Cl₃Y (space group C2/m); LDA; directional harmonic mean hole mass ⟨1/mh*⟩⁻¹: 1.374 m0
La₄MgO₈Zn (space group Cmmm); PBE+D3+U (remark: doubtful); directional harmonic mean hole mass ⟨1/mh*⟩⁻¹: 1.921 m0
GeI₃K (space group R3m); WC; directional harmonic mean hole mass ⟨1/mh*⟩⁻¹: 0.120 m0
CdMgO₆Zn₄ (space group P3m1); AM05; directional harmonic mean hole mass ⟨1/mh*⟩⁻¹: 0.598 m0
AlInN₄Sc₂ (space group Pmm2); PBE (remark: doubtful); directional harmonic mean hole mass ⟨1/mh*⟩⁻¹: 0.613 m0
fluorite CdF₂; LDA (VWN); directional harmonic mean hole mass ⟨1/mh*⟩⁻¹: 2.736 m0
ordered Zn₀.₇₅Cd₀.₂₅O (space group P4̄3m); PBEsol (remark: doubtful: the gap is so narrow that the bands may be inverted); directional harmonic mean hole mass ⟨1/mh*⟩⁻¹: 0.165 m0
Hf2TiS6 (space group C2/m), sheet, 2 layers; PBE+D3(BJ); directional harmonic mean hole mass ⟨1/mh*⟩⁻¹: 0.229 m0
half-Heusler NiSiTi; PBEsol; directional harmonic mean hole mass ⟨1/mh*⟩⁻¹: 1.137 m0; G_VRH: 100.3 GPa; isotropic Young's modulus in the Voigt–Reuss–Hill (VRH) scheme: 251.7 GPa; elastic stiffness coefficient c11: 288.6 GPa; elastic stiffness coefficient c12: 111.7 GPa
Ge₂HfO₁₆Si₂Sn₃ (space group Pmm2); vdW-DF-cx; directional harmonic mean hole mass ⟨1/mh*⟩⁻¹: 1.488 m0
GeO₁₆Si₃Sn₄ (space group Imm2); LDA; directional harmonic mean hole mass ⟨1/mh*⟩⁻¹: 1.613 m0
Ge2SSe (space group P21/m), sheet, 3 layers; LDA (remark: doubtful); directional harmonic mean hole mass ⟨1/mh*⟩⁻¹: 0.700 m0
FeO₆Sb₂Sc (space group R3m); PBEsol (remark: not the ground state); directional harmonic mean hole mass ⟨1/mh*⟩⁻¹: 1.286 m0; maximum spin magnetic moment on a single atom: 3.956 μB
Hf₃S₁₆Sn₄Zr (space group P2/m); PW91; directional harmonic mean hole mass ⟨1/mh*⟩⁻¹: 0.695 m0
S₁₆Si₄Sn₃Ti (space group I4̄m2); PBE+D3(BJ); directional harmonic mean hole mass ⟨1/mh*⟩⁻¹: 1.071 m0; max. Γ phonon freq. (computed cell): 586.7 cm-1
ZrGeSi4N8 (space group F-43m); PBE; directional harmonic mean hole mass ⟨1/mh*⟩⁻¹: 1.639 m0
Br₃ClK₂Pd (space group Amm2); PBEsol (remark: doubtful); directional harmonic mean hole mass ⟨1/mh*⟩⁻¹: 3.157 m0
ordered Bi₂Se₀.₅S₂.₅ (space group Pm); PBE+D3(BJ); directional harmonic mean hole mass ⟨1/mh*⟩⁻¹: 0.293 m0; G_VRH: 23.60 GPa; isotropic Young's modulus in the Voigt–Reuss–Hill (VRH) scheme: 58.42 GPa; max. Γ phonon freq. (computed cell): 255.2 cm-1; formation energy referenced to the R3̄m phases of Bi₂Se₃ and Bi₂S₃: -2.860 meV per atom
Cu₂S₂Se₂W (space group Fmm2), free-standing 2D crystal, 1 monolayer; rev-vdW-DF2; directional harmonic mean hole mass ⟨1/mh*⟩⁻¹: 0.492 m0
ClNZr (space group R3̄m), free-standing 2D crystal, 1 monolayer; LDA; directional harmonic mean hole mass ⟨1/mh*⟩⁻¹: 3.547 m0
Ge₂S₃Sn₂Te (space group Pm); rev-vdW-DF2; directional harmonic mean hole mass ⟨1/mh*⟩⁻¹: 0.356 m0
Sc6TaNbO14 (space group C2); PBE (remark: doubtful); directional harmonic mean hole mass ⟨1/mh*⟩⁻¹: 1.998 m0
HfZr5Si2O16 (space group I-4m2); PBEsol (remark: doubtful); directional harmonic mean hole mass ⟨1/mh*⟩⁻¹: 2.784 m0
AuBr (space group P42/ncm), sheet, 2 layers; PBE+D3 (remark: doubtful); directional harmonic mean hole mass ⟨1/mh*⟩⁻¹: 0.551 m0